Computed values

[r2SCAN+rVV10] lone Nb adatom on stepped Cu(111) at the B step (triangular microfacet) (remark: this method missed its lab check on metal adatoms; the adatom is metastable, as it's lower once it enters or rearranges the surface; functionals disagree on its spin): adatom adsorption energy at the lower step edge, referenced to the isolated atom (negative if bound) = -4.515 eV